DFT results

compound  system  method  remark  average length of the bonds undergoing the stretching vibration [angstrom]
OH-terminated amorphous SiO$_{2}$ (4.1 OH nm⁻²)  band of the Si-O stretch of OH bonded to Si (mixed with the motion of the slab's own bonds; the lower in wavenumber of 2 such; one mode per cell) at the reacting site before the step O-H* + O-HfI3* → (O)2HfI2* + HI (earlier: HfI4 binds at O-H and loses I as HI), A$_{cell}$ = 1.5 nm²  GGA-PBEsol  one small patch, and a learned potential made the glass  1.623